Computed values

With DFT-LDA, we obtain for Ba-doped SrTiO3 perovskite (3 Ba replacing Sr per 4 f.u.) (lowest in energy of the configurations tested, no applied stress, space group Pm, referred to pseudocubic axes a ≤ b ≤ c) (remark: the same calculation in r2SCAN+rVV10 missed its lab check; a lower form of the perovskite cell exists; the cell is polar, so this may be a frozen ferroelectric's response; omits the quantum motion that keeps real SrTiO3 non-polar) a soft-mode frequency along a of 96 cm-1, a soft-mode frequency along b of 95 cm-1, a soft-mode frequency along c of 95 cm-1, a soft-mode share of the ionic permittivity along a of 0.58, a soft-mode share of the ionic permittivity along b of 0.16 and a soft-mode share of the ionic permittivity along c of 0.16.

With r²SCAN+rVV10, we obtain for anatase TiO2 with 1 P for Ti and 1 N for O in 8 formula units (lowest arrangement found, stress-free, space group P1, the ideal anatase cell's axes a ≤ b) (remark: this method missed its lab check; the cell is polar, so this may be a frozen ferroelectric's response) a soft-mode frequency along a of 134 cm-1, a soft-mode frequency along b of 101 cm-1, a soft-mode frequency along c of 324 cm-1, a soft-mode share of the ionic permittivity along a of 0.16, a soft-mode share of the ionic permittivity along b of 0.13 and a soft-mode share of the ionic permittivity along c of 0.17.

With DFT-LDA, we obtain for rutile-type TiO2 with 1 substitutional Be on the Ti sublattice and 2 interstitial H per 16-formula-unit cell (energetically most favorable arrangement found, stress-free (P1), referred to the ideal rutile cell with a ≤ b) (remark: the same calculation in r2SCAN+rVV10 missed its lab check; the rutile cell is partly reconstructed; the rutile cell can't hold a distortion that may lower it; the cell is polar, so this may be a frozen ferroelectric's response; undoped rutile TiO2 comes out much too soft) a soft-mode frequency along a of 176 cm-1, a soft-mode frequency along b of 168 cm-1, a soft-mode frequency along c of 90 cm-1, a soft-mode share of the ionic permittivity along a of 0.19, a soft-mode share of the ionic permittivity along b of 0.49 and a soft-mode share of the ionic permittivity along c of 0.21.

With DFT (PBEsol), we obtain for Ca-doped SrTiO3 perovskite (4 Ca replacing Sr per 8 f.u.) (1 SQS cell, (111) film, biax. strain 0%, sp. gr. P1, apc ≤ bpc ≤ cpc) (remark: the same calculation in r2SCAN+rVV10 missed its lab check; the perovskite cell's tilts and polarity may come from its cation order; the cell is polar, so this may be a frozen ferroelectric's response; r2SCAN+rVV10 missed a lab check of how strain shifts anatase's soft mode; omits the quantum motion that keeps real SrTiO3 non-polar) a soft-mode frequency along a of 93 cm-1, a soft-mode frequency along b of 38 cm-1, a soft-mode frequency along c of 57 cm-1, a soft-mode share of the ionic permittivity along a of 0.12, a soft-mode share of the ionic permittivity along b of 0.67 and a soft-mode share of the ionic permittivity along c of 0.14.

Calculations on the anatase polymorph of TiO2 with 1 O-site vacancy and substitution of 2 Ti by In per 16 formula units (most favorable arrangement found, cell and ions relaxed, space group Pm, axes referred to ideal anatase, a ≤ b) with DFT (PBEsol) (remark: the same calculation in r2SCAN+rVV10 missed its lab check) yield a soft-mode frequency along a of 79 cm-1, a soft-mode frequency along b of 243 cm-1, a soft-mode frequency along c of 301 cm-1, a soft-mode share of the ionic permittivity along a of 0.26, a soft-mode share of the ionic permittivity along b of 0.46 and a soft-mode share of the ionic permittivity along c of 0.44.

Calculations on rutile-structured TiO2 with Ti-site co-substitution of 1 Bi and 1 Ta per 8-f.u. supercell (most stable ordering identified (Cm), optimized at zero stress, undistorted rutile axes labeled so that a ≤ b) with DFT-LDA (remark: the same calculation in r2SCAN+rVV10 missed its lab check; the cell is polar, so this may be a frozen ferroelectric's response; undoped rutile TiO2 comes out much too soft) yield a soft-mode frequency along a of 74 cm-1, a soft-mode frequency along b of 74 cm-1, a soft-mode frequency along c of 161 cm-1, a soft-mode share of the ionic permittivity along a of 0.14, a soft-mode share of the ionic permittivity along b of 0.14 and a soft-mode share of the ionic permittivity along c of 0.24.

With DFT (PBEsol), we obtain for perovskite LaLuO3 ((001) film at -3% biaxial strain, space group P21/m, pseudocubic axes a ≤ b) (remark: the same calculation in r2SCAN+rVV10 missed its lab check; r2SCAN+rVV10 missed a lab check of how strain shifts anatase's soft mode) a soft-mode frequency along a of 136 cm-1, a soft-mode frequency along b of 64 cm-1, a soft-mode frequency along c of 68 cm-1, a soft-mode share of the ionic permittivity along a of 0.17, a soft-mode share of the ionic permittivity along b of 0.42 and a soft-mode share of the ionic permittivity along c of 0.27.

Calculations on Be-alloyed rock-salt MgO containing 4 Be in place of Mg per 16 formula units (1 SQS cell, (111) film, biax. strain 0%, sp. gr. P1, apc ≤ bpc ≤ cpc) with DFT (PBEsol) (remark: the same calculation in r2SCAN+rVV10 missed its lab check; for one orientation of the dopants; r2SCAN+rVV10 missed a lab check of how strain shifts anatase's soft mode) yield a soft-mode frequency along a of 383 cm-1, a soft-mode frequency along b of 383 cm-1, a soft-mode frequency along c of 424 cm-1, a soft-mode share of the ionic permittivity along a of 0.08, a soft-mode share of the ionic permittivity along b of 0.10 and a soft-mode share of the ionic permittivity along c of 0.06.

Calculations on the anatase polymorph of TiO2 with 1 Al and 1 Ta incorporated substitutionally at Ti sites for every 16 formula units (lowest-energy configuration found, zero stress, space group Pmm2, ideal anatase axes a ≤ b) with DFT-LDA (remark: the same calculation in r2SCAN+rVV10 missed its lab check) yield a soft-mode frequency along a of 251 cm-1, a soft-mode frequency along b of 212 cm-1, a soft-mode frequency along c of 325 cm-1, a soft-mode share of the ionic permittivity along a of 0.58, a soft-mode share of the ionic permittivity along b of 0.18 and a soft-mode share of the ionic permittivity along c of 0.11.

Calculations on zirconium-alloyed rutile TiO2 containing 1 Zr in place of Ti per 8 formula units (-2% biaxially strained (001) layer, C2/m symmetry, axes in the ideal rutile setting, a ≤ b) with DFT (PBEsol) (remark: the same calculation in r2SCAN+rVV10 missed its lab check; functionals disagree on whether it's polar; r2SCAN+rVV10 missed a lab check of how strain shifts anatase's soft mode; undoped rutile TiO2 comes out much too soft) yield a soft-mode frequency along a of 20 cm-1, a soft-mode frequency along b of 20 cm-1, a soft-mode frequency along c of 52 cm-1, a soft-mode share of the ionic permittivity along a of 0.13, a soft-mode share of the ionic permittivity along b of 0.13 and a soft-mode share of the ionic permittivity along c of 0.51.

With DFT (PBEsol), we obtain for rutile-type TiO2 with 1 substitutional Y on the Ti sublattice and 1 interstitial H per 16-formula-unit cell (energetically most favorable arrangement found, stress-free (P1), referred to the ideal rutile cell with a ≤ b) (remark: the same calculation in r2SCAN+rVV10 missed its lab check; the rutile cell can't hold a distortion that may lower it; the cell is polar, so this may be a frozen ferroelectric's response; undoped rutile TiO2 comes out much too soft) a soft-mode frequency along a of 42 cm-1, a soft-mode frequency along b of 48 cm-1, a soft-mode frequency along c of 63 cm-1, a soft-mode share of the ionic permittivity along a of 0.26, a soft-mode share of the ionic permittivity along b of 0.39 and a soft-mode share of the ionic permittivity along c of 0.33.

With DFT (PBEsol), we obtain for the 8-formula-unit anatase TiO2 cell containing 2 substitutional In_Ti and 2 interstitial H_i (space group P1, fully optimized lattice, most stable atomic arrangement found, axes referred to ideal anatase with a ≤ b) (remark: the same calculation in r2SCAN+rVV10 missed its lab check) a soft-mode frequency along a of 148 cm-1, a soft-mode frequency along b of 60 cm-1, a soft-mode frequency along c of 203 cm-1, a soft-mode share of the ionic permittivity along a of 0.12, a soft-mode share of the ionic permittivity along b of 0.12 and a soft-mode share of the ionic permittivity along c of 0.17.

Calculations on TiO2 in the anatase structure ((101) film coherently strained by 0% in plane, I41/amd, crystal frame of undistorted anatase) with DFT-LDA (remark: the same calculation in r2SCAN+rVV10 missed its lab check; r2SCAN+rVV10 missed a lab check of how strain shifts anatase's soft mode) yield a soft-mode frequency along a of 240 cm-1, a soft-mode frequency along b of 240 cm-1, a soft-mode frequency along c of 347 cm-1, a soft-mode share of the ionic permittivity along a of 0.76, a soft-mode share of the ionic permittivity along b of 0.76 and a soft-mode share of the ionic permittivity along c of 1.

With DFT-LDA, we obtain for rutile-structured TiO2 with Ti-site co-substitution of 2 Al and 2 Sb per 8-f.u. supercell (lowest arrangement found, stress-free, space group Cmmm, the ideal rutile cell's axes a ≤ b) (remark: the same calculation in r2SCAN+rVV10 missed its lab check; undoped rutile TiO2 comes out much too soft) a soft-mode frequency along a of 200 cm-1, a soft-mode frequency along b of 200 cm-1, a soft-mode frequency along c of 137 cm-1, a soft-mode share of the ionic permittivity along a of 0.16, a soft-mode share of the ionic permittivity along b of 0.16 and a soft-mode share of the ionic permittivity along c of 0.68.

Calculations on the anatase polymorph of TiO2 with 2 In and 1 W incorporated substitutionally at Ti sites for every 8 formula units (space group P1, fully optimized lattice, most stable atomic arrangement found, axes referred to ideal anatase with a ≤ b) with DFT-LDA (remark: the same calculation in r2SCAN+rVV10 missed its lab check; the cell is polar, so this may be a frozen ferroelectric's response) yield a soft-mode frequency along a of 130 cm-1, a soft-mode frequency along b of 42 cm-1, a soft-mode frequency along c of 390 cm-1, a soft-mode share of the ionic permittivity along a of 0.29, a soft-mode share of the ionic permittivity along b of 0.32 and a soft-mode share of the ionic permittivity along c of 0.12.

With DFT-LDA, we obtain for SrTiO3 perovskite (2 Nb_Ti + 1 Sr vacancy per 4 f.u.) (lowest-energy config. found, stress = 0, SG C2, pseudocubic a ≤ b ≤ c) (remark: the same calculation in r2SCAN+rVV10 missed its lab check; the cell is polar, so this may be a frozen ferroelectric's response; omits the quantum motion that keeps real SrTiO3 non-polar) a soft-mode frequency along a of 39 cm-1, a soft-mode frequency along b of 47 cm-1, a soft-mode frequency along c of 60 cm-1, a soft-mode share of the ionic permittivity along a of 0.47, a soft-mode share of the ionic permittivity along b of 0.39 and a soft-mode share of the ionic permittivity along c of 0.15.

With DFT (PBEsol), we obtain for perovskite SrTiO3 with 1 Cd for Sr in 4 formula units (stress-free, space group P1, pseudocubic axes a ≤ b ≤ c) (remark: the same calculation in r2SCAN+rVV10 missed its lab check; functionals disagree on how polar it is; the cell is polar, so this may be a frozen ferroelectric's response; omits the quantum motion that keeps real SrTiO3 non-polar) a soft-mode frequency along a of 27 cm-1, a soft-mode frequency along b of 95 cm-1, a soft-mode frequency along c of 81 cm-1, a soft-mode share of the ionic permittivity along a of 0.98, a soft-mode share of the ionic permittivity along b of 0.20 and a soft-mode share of the ionic permittivity along c of 0.20.

With DFT (PBEsol), we obtain for a rutile-based superlattice of TiO2 and SnO2 layered parallel to the (110) plane (alternating 1 and 1 cation layers, stress-free, space group Pm, axes of the ideal rutile cell with a ≤ b) (remark: the same calculation in r2SCAN+rVV10 missed its lab check; the cell is polar, so this may be a frozen ferroelectric's response; undoped rutile TiO2 comes out much too soft) a soft-mode frequency along a of 211 cm-1, a soft-mode frequency along b of 211 cm-1, a soft-mode frequency along c of 92 cm-1, a soft-mode share of the ionic permittivity along a of 0.33, a soft-mode share of the ionic permittivity along b of 0.33 and a soft-mode share of the ionic permittivity along c of 0.50.

With DFT-LDA, we obtain for rutile TiO2 ((111) film strained 50% of the way to the lattice of WO2, space group C2/c, the ideal rutile cell's axes a ≤ b) (remark: the same calculation in r2SCAN+rVV10 missed its lab check; r2SCAN+rVV10 missed a lab check of how strain shifts anatase's soft mode; undoped rutile TiO2 comes out much too soft) a soft-mode frequency along a of 113 cm-1, a soft-mode frequency along b of 113 cm-1, a soft-mode frequency along c of 92 cm-1, a soft-mode share of the ionic permittivity along a of 0.24, a soft-mode share of the ionic permittivity along b of 0.24 and a soft-mode share of the ionic permittivity along c of 0.41.

With DFT (PBEsol), we obtain for the Ruddlesden-Popper phase Sr2TiO4 with 4 Ba substituted for Sr in a cell of 4 formula units (lowest arrangement found, stress-free, space group P4/nmm, the ideal Ruddlesden-Popper cell's axes a ≤ b) (remark: the same calculation in r2SCAN+rVV10 missed its lab check) a soft-mode frequency along a of 80 cm-1, a soft-mode frequency along b of 80 cm-1, a soft-mode frequency along c of 201 cm-1, a soft-mode share of the ionic permittivity along a of 0.58, a soft-mode share of the ionic permittivity along b of 0.58 and a soft-mode share of the ionic permittivity along c of 0.38.

Calculations on perovskite-phase SrTiO3 with 1 bismuth and 1 sodium co-substituted for strontium in every 4 formula units (lowest in energy of the configurations tested, no applied stress, space group Pm, referred to pseudocubic axes a ≤ b ≤ c) with DFT (PBEsol) (remark: the same calculation in r2SCAN+rVV10 missed its lab check; the cell is polar, so this may be a frozen ferroelectric's response; omits the quantum motion that keeps real SrTiO3 non-polar) yield a soft-mode frequency along a of 96 cm-1, a soft-mode frequency along b of 116 cm-1, a soft-mode frequency along c of 72 cm-1, a soft-mode share of the ionic permittivity along a of 0.18, a soft-mode share of the ionic permittivity along b of 0.28 and a soft-mode share of the ionic permittivity along c of 0.12.

Calculations on rutile TiO2 with 2 Sr for Ti and 2 O vacancies in 8 formula units (lowest arrangement found, stress-free, space group P1, the ideal rutile cell's axes a ≤ b) with DFT (PBEsol) (remark: the same calculation in r2SCAN+rVV10 missed its lab check; the rutile cell is probably only metastable; the rutile cell is partly reconstructed; functionals give different forms of the rutile cell; undoped rutile TiO2 comes out much too soft) yield a soft-mode frequency along a of 73 cm-1, a soft-mode frequency along b of 270 cm-1, a soft-mode frequency along c of 162 cm-1, a soft-mode share of the ionic permittivity along a of 0.13, a soft-mode share of the ionic permittivity along b of 0.13 and a soft-mode share of the ionic permittivity along c of 0.13.

Calculations on perovskite-phase CaZrO3 ((001) epilayer with +1% biaxial strain, sp. gr. P21/m, pseudocubic a ≤ b) with DFT-LDA (remark: the same calculation in r2SCAN+rVV10 missed its lab check; r2SCAN+rVV10 missed a lab check of how strain shifts anatase's soft mode) yield a soft-mode frequency along a of 119 cm-1, a soft-mode frequency along b of 77 cm-1, a soft-mode frequency along c of 172 cm-1, a soft-mode share of the ionic permittivity along a of 0.22, a soft-mode share of the ionic permittivity along b of 0.67 and a soft-mode share of the ionic permittivity along c of 0.14.

Calculations on Zn-doped rutile TiO2 with 1 Zn replacing Ti and 1 O vacancy per 8 formula units (most stable ordering identified (Cm), optimized at zero stress, undistorted rutile axes labeled so that a ≤ b) with DFT (PBEsol) (remark: the same calculation in r2SCAN+rVV10 missed its lab check; the cell is polar, so this may be a frozen ferroelectric's response; undoped rutile TiO2 comes out much too soft) yield a soft-mode frequency along a of 98 cm-1, a soft-mode frequency along b of 98 cm-1, a soft-mode frequency along c of 93 cm-1, a soft-mode share of the ionic permittivity along a of 0.26, a soft-mode share of the ionic permittivity along b of 0.26 and a soft-mode share of the ionic permittivity along c of 0.12.

Calculations on rutile-type TiO2 with 1 substitutional Y on the Ti sublattice and 1 interstitial H per 8-formula-unit cell (energetically most favorable arrangement found, stress-free (P1), referred to the ideal rutile cell with a ≤ b) with DFT (PBEsol) (remark: the same calculation in r2SCAN+rVV10 missed its lab check; the cell is polar, so this may be a frozen ferroelectric's response; undoped rutile TiO2 comes out much too soft) yield a soft-mode frequency along a of 178 cm-1, a soft-mode frequency along b of 178 cm-1, a soft-mode frequency along c of 103 cm-1, a soft-mode share of the ionic permittivity along a of 0.59, a soft-mode share of the ionic permittivity along b of 0.54 and a soft-mode share of the ionic permittivity along c of 0.18.

Calculations on Ba-doped SrTiO3 perovskite (3 Ba replacing Sr per 4 f.u.) (lowest arrangement found, (001) film clamped to the lattice of SrRuO3, space group P4mm, pseudocubic axes a ≤ b) with r²SCAN+rVV10 (remark: this method missed its lab check; for one orientation of the dopants; the cell is polar, so this may be a frozen ferroelectric's response; r2SCAN+rVV10 missed a lab check of how strain shifts anatase's soft mode; omits the quantum motion that keeps real SrTiO3 non-polar) yield a soft-mode frequency along a of 99 cm-1, a soft-mode frequency along b of 99 cm-1, a soft-mode frequency along c of 173 cm-1, a soft-mode share of the ionic permittivity along a of 0.27, a soft-mode share of the ionic permittivity along b of 0.27 and a soft-mode share of the ionic permittivity along c of 0.32.

With DFT-LDA, we obtain for a (111) superlattice of perovskite SrTiO3 and SrHfO3 (2 and 2 cation planes in turn, stress-free, space group Pc, pseudocubic axes a ≤ b ≤ c) (remark: the same calculation in r2SCAN+rVV10 missed its lab check; omits the quantum motion that keeps real SrTiO3 non-polar) a soft-mode frequency along a of 107 cm-1, a soft-mode frequency along b of 94 cm-1, a soft-mode frequency along c of 94 cm-1, a soft-mode share of the ionic permittivity along a of 0.15, a soft-mode share of the ionic permittivity along b of 0.13 and a soft-mode share of the ionic permittivity along c of 0.13.

With r²SCAN+rVV10, we obtain for the anatase polymorph of TiO2 with 4 Sc and 4 Sb incorporated substitutionally at Ti sites for every 8 formula units (most stable configuration found, cell and ions fully relaxed, I-4m2 symmetry, ideal anatase axes (a ≤ b)) (remark: this method missed its lab check) a soft-mode frequency along a of 286 cm-1, a soft-mode frequency along b of 286 cm-1, a soft-mode frequency along c of 366 cm-1, a soft-mode share of the ionic permittivity along a of 0.39, a soft-mode share of the ionic permittivity along b of 0.39 and a soft-mode share of the ionic permittivity along c of 0.27.

Calculations on rock-salt MgO with 1 Ca for Mg in 16 formula units (stress-free, space group Im-3m, pseudocubic axes a ≤ b ≤ c) with DFT-LDA (remark: the same calculation in r2SCAN+rVV10 missed its lab check) yield a soft-mode frequency along a of 344 cm-1, a soft-mode frequency along b of 344 cm-1, a soft-mode frequency along c of 344 cm-1, a soft-mode share of the ionic permittivity along a of 0.29, a soft-mode share of the ionic permittivity along b of 0.29 and a soft-mode share of the ionic permittivity along c of 0.29.

Calculations on a rutile-based superlattice of TiO2 and HfO2 layered parallel to the (001) plane (1 and 1 cation planes in turn, stress-free, space group Cmm2, the ideal rutile cell's axes a ≤ b) with DFT (PBEsol) (remark: the same calculation in r2SCAN+rVV10 missed its lab check; the cell is polar, so this may be a frozen ferroelectric's response; its symmetry isn't settled; undoped rutile TiO2 comes out much too soft) yield a soft-mode frequency along a of 184 cm-1, a soft-mode frequency along b of 184 cm-1, a soft-mode frequency along c of 302 cm-1, a soft-mode share of the ionic permittivity along a of 0.42, a soft-mode share of the ionic permittivity along b of 0.42 and a soft-mode share of the ionic permittivity along c of 0.92.

With r²SCAN+rVV10, we obtain for Sn-doped SrTiO3 perovskite (1 Sn replacing Ti per 8 f.u.) (stress-free, space group R3, pseudocubic axes a ≤ b ≤ c) (remark: this method missed its lab check; the cell is polar, so this may be a frozen ferroelectric's response; omits the quantum motion that keeps real SrTiO3 non-polar) a soft-mode frequency along a of 50 cm-1, a soft-mode frequency along b of 50 cm-1, a soft-mode frequency along c of 50 cm-1, a soft-mode share of the ionic permittivity along a of 0.10, a soft-mode share of the ionic permittivity along b of 0.10 and a soft-mode share of the ionic permittivity along c of 0.10.

Calculations on rutile-structured TiO2 with Ti-site co-substitution of 2 La and 1 W per 8-f.u. supercell (energetically most favorable arrangement found, stress-free (P1), referred to the ideal rutile cell with a ≤ b) with DFT-LDA (remark: the same calculation in r2SCAN+rVV10 missed its lab check; the rutile cell is partly reconstructed; undoped rutile TiO2 comes out much too soft) yield a soft-mode frequency along a of 161 cm-1, a soft-mode frequency along b of 161 cm-1, a soft-mode frequency along c of 400 cm-1, a soft-mode share of the ionic permittivity along a of 0.12, a soft-mode share of the ionic permittivity along b of 0.17 and a soft-mode share of the ionic permittivity along c of 0.09.